Computed values

| formula | space group | theory | remark | energy of mixing from InSbS3 and InSbTe3 in the P3m1 structure [meV/atom] |
|---|---|---|---|---|
| InSbTe2S | Cm | PBEsol+D3(BJ) | doubtful: it includes the strain energy of another functional's geometry | 33.8 |